First-principles data

Within HSE03, a (101) slab of Ca1 Cu4 Zn4 (space group I4/m) (thickness t = 11.4 Å) is found to have a N(E) within ~0.2 eV of E_F of 0.379 states/eV per atom.
A (10-11) slab of Al7 In6 (space group R-3m) (thickness t = 9.5 Å) was studied in PET-MAD-S 1.6 (machine-learned potential), where its surface energy σ equals 0.60 J/m².
Ni3 Sr2 (space group P-3m1) was studied in PBEsol+SOC, where its N(E) within ~0.2 eV of E_F equals 0.893 states/eV per atom.
K1 P2 Rb1 Zn2 (space group P-3m1) was studied in HSE12, where its computed lowest direct bandgap equals 1.783 eV and its hole conductivity effective mass (directional harmonic mean) equals 0.242 m_e.
Within DFT-PBEsol, Sn_Se in zincblende HgSe (Sn doping level: 6.25%) (remark: doubtful: the moment doesn't fit the electron count, so bands are partly filled on this k-mesh) is found to have a net spin magnetic moment per cell of 0.962 Bohr magnetons and a largest atomic spin magnetic moment of 0.120 Bohr magnetons.
A (101) slab of Ga4 Nb2 Ti1 (space group I4/mmm) (thickness t = 8.4 Å) was studied in DFT (r2SCAN), where its WF equals 4.51 eV.
A (010) slab of Ge1 Rh1 Sc1 (space group Pnma) (thickness t = 4.1 Å) was studied in DFT (r2SCAN), where its WF equals 4.10 eV.
Within MACE-MPA-0 (machine-learned potential), TiP4 (space group C2/c) is found to have a bulk modulus B of 93 GPa.
A (11-20) slab of S3 V2 (space group R-3c) (thickness t = 5.6 Å) was studied in DFT-PBEsol, where its computed band gap equals 0.00 eV.
Within CAM-B3LYP, Co substituting for As (site 1 of 2) in monoclinic As2Se3 (space group P21/c) (1 in 16) is found to have a computed widest DOS gap near the Fermi level E_F of 4.578 eV and a computed highest occupied to lowest unoccupied eigenvalue gap of 4.578 eV. Experiment gives undoped As2Se3 (P21/c) a band gap of 2.1 eV (crystalline).
Within hybrid DFT (HSE06), O_N (site 1 of 3) in C1 Hf1 N1 Zr1 (space group P3m1) (substitution level 1/9) is found to have a ΔE_sub of -1.28 eV.
A 2D slab of Ge1 S3 Sn1 (space group P21/c) (1 ML) was studied in optB86b-vdW, where its electron affinity χ equals 3.80 eV.
The (001) surface of Ca2SiO4 (space group C2/c) (8.9 Å film) was studied in DFT (r2SCAN), where its ionisation energy equals 6.75 eV.
Within r²SCAN+SOC, a (001) slab of Pu (space group Fddd) (thickness t = 10.5 Å) is found to have a N(E) within ~0.2 eV of E_F of 2.337 states/eV per atom.
Within MEAM (force field), a (0001) slab of Mo1 Pd2 (space group R-3m) (thickness t = 6.7 Å) is found to have a surface energy σ of 1.13 J/m².
Within SevenNet-0 (machine-learned potential), a (10-10) slab of B6 Mo1 Zr2 (space group P6/mmm) (thickness t = 9.3 Å) is found to have a surface energy σ of 2.53 J/m².